DFT results

HSE06 gives AgCuAl₂Se₄ in I4̄2m a theoretical bandgap of 1.8 eV.
WC predicts that a (100)-oriented surface of RbMgBi in P4/nmm (7.4 Å thin film) (remark: doubtful: it includes the strain energy of another functional's geometry) has a specific surface energy of 0.4 J m-2.
BEEF-vdW gives a substitutional Nb impurity at the Cd site in wurtzite-stannite Cu₂CdSiS₄ (1 out of 4) (remark: doubtful: it includes the strain energy of another functional's geometry) a substitution energy E_sub of 1.8 eV.
PBEsol predicts that V₃Cr₄ in R3m has a bulk elastic modulus of 245 GPa.